Within r²SCAN, Al4RhNi2Co in Pmmm is found to have an average DOS within approximately ±0.2 eV of the Fermi level of 0.484 states/eV per atom. Pd2PtMg in P4/mmm (biaxially strained by +2% in the (001) plane, cell otherwise fixed) was studied in GGA-PBEsol, where its average DOS within approximately ±0.2 eV of the Fermi level equals 1.020 states/eV per atom, its ⟨vF⟩ equals 3.581 10⁵ m/s, its strain-induced change in total energy equals 12.25 meV/atom and its average in-plane normal stress (+ tensile, − compressive) equals 6.195 GPa. PtZrSi2 in R-3m was studied in r²SCAN, where its average DOS within approximately ±0.2 eV of the Fermi level equals 0.183 states/eV per atom, its ⟨vF⟩ equals 5.777 10⁵ m/s, its Drude plasma energy ħω_p averaged over directions equals 3.606 eV, its intraband plasma frequency ωp (E ∥ ab) equals 3.418 eV, its Drude plasma energy ħω_p along the c axis equals 3.956 eV and its ⟨ρλ⟩ (orientational average) equals 26.63 10⁻¹⁶ Ω m². Within GGA-PBEsol, Mn3VGe2C2 in P3m1 is found to have an average DOS within approximately ±0.2 eV of the Fermi level of 0.614 states/eV per atom, a spin polarisation in the vicinity of the Fermi level of -18.33 % and a highest spin magnetic moment among all atomic sites of 1.718 Bohr magnetons. Within HSE, NbTaW4 in Cmmm is found to have an average DOS within approximately ±0.2 eV of the Fermi level of 0.347 states/eV per atom. MoTiGeSi3 in C2 was studied in GGA-PBEsol, where its average DOS within approximately ±0.2 eV of the Fermi level equals 0.423 states/eV per atom, its shear modulus (VRH average) equals 123.1 GPa, its modulus of elasticity (Hill average) equals 298.3 GPa, its Drude plasma energy ħω_p averaged over directions equals 3.390 eV, its ⟨ρλ⟩ (orientational average) equals 18.54 10⁻¹⁶ Ω m² and its Poisson's ratio (Hill) equals 0.212. AuAg2 in Cmcm was studied in optB88-vdW, where its average DOS within approximately ±0.2 eV of the Fermi level equals 0.282 states/eV per atom. GaCu3 in Pm-3m was studied in HSE (remark: doubtful: the k-mesh, or the interpolation on it, may be too coarse), where its average DOS within approximately ±0.2 eV of the Fermi level equals 0.239 states/eV per atom and its ⟨vF⟩ equals 13.12 10⁵ m/s. Sc2C in P6_3mc was studied in r²SCAN+D3(BJ), where its average DOS within approximately ±0.2 eV of the Fermi level equals 0.668 states/eV per atom. Zn2Cu4Y in I4/mmm (+1.5% equibiaxial strain in (001)) was studied in r²SCAN+SOC, where its average DOS within approximately ±0.2 eV of the Fermi level equals 0.450 states/eV per atom, its strain-induced change in total energy equals 4.591 meV/atom and its average in-plane normal stress (+ tensile, − compressive) equals 3.312 GPa. SnGe3 in R-3m was studied in r²SCAN+SOC, where its average DOS within approximately ±0.2 eV of the Fermi level equals 0.028 states/eV per atom. Within r²SCAN, Au3GaSb2 in I4/mmm is found to have an average DOS within approximately ±0.2 eV of the Fermi level of 0.358 states/eV per atom. MgYAu2Cd2 in P-3m1 was studied in HSE, where its average DOS within approximately ±0.2 eV of the Fermi level equals 0.400 states/eV per atom. Within DFT-LDA, 1T-TiSe2 is found to have an average DOS within approximately ±0.2 eV of the Fermi level of 0.336 states/eV per atom and a ⟨vF⟩ of 4.472 10⁵ m/s. TiMo5 in P4/mmm was studied in GGA-PBEsol (remark: doubtful: the average over energy may be far from the value at the Fermi level itself, and can even change the other way), where its average DOS within approximately ±0.2 eV of the Fermi level equals 0.542 states/eV per atom. Within HSE, Ru6Ge2Si in P-6 (on the lattice of Pd6Ge2Si) is found to have an average DOS within approximately ±0.2 eV of the Fermi level of 0.548 states/eV per atom. Within DFT-LDA, Mn2N in P6_3/mmc (at p = 6 GPa) is found to have an average DOS within approximately ±0.2 eV of the Fermi level of 0.810 states/eV per atom. Within r²SCAN, A15 SnTa3 (-3.6% equibiaxial strain in (001)) is found to have an average DOS within approximately ±0.2 eV of the Fermi level of 0.878 states/eV per atom, a strain-induced change in total energy of 55.99 meV/atom and an average in-plane normal stress (+ tensile, − compressive) of -15.04 GPa. VMoCr2N4 in P3m1 was studied in HSE, where its average DOS within approximately ±0.2 eV of the Fermi level equals 0.327 states/eV per atom, its shear modulus (VRH average) equals 266.2 GPa, its modulus of elasticity (Hill average) equals 644.3 GPa, its elastic stiffness constant C11 equals 671.0 GPa, its elastic stiffness constant C12 equals 185.8 GPa and its elastic stiffness constant C13 equals 184.0 GPa. Hf3TaN4 in Pmm2 (+2.25% uniaxial strain along [100], other dimensions held) was studied in TASK, where its average DOS within approximately ±0.2 eV of the Fermi level equals 0.290 states/eV per atom. Y2C in P63/mmc was studied in WC, where its average DOS within approximately ±0.2 eV of the Fermi level equals 0.991 states/eV per atom. Within GGA-PBEsol, TiNb3Mo2C3 in P3m1 is found to have an average DOS within approximately ±0.2 eV of the Fermi level of 0.525 states/eV per atom. Within LDA+SOC, NiFe5 in P4/mmm (+1.5% axial strain in the [001] direction) (remark: not the ground state) is found to have an average DOS within approximately ±0.2 eV of the Fermi level of 1.002 states/eV per atom, a highest spin magnetic moment among all atomic sites of 2.344 Bohr magnetons and a maximum on-site orbital magnetic moment (absolute value) of 0.061 Bohr magnetons. Within MS-PBEl, Pd2Al in I4/mmm is found to have an average DOS within approximately ±0.2 eV of the Fermi level of 0.366 states/eV per atom and a ⟨vF⟩ of 7.122 10⁵ m/s.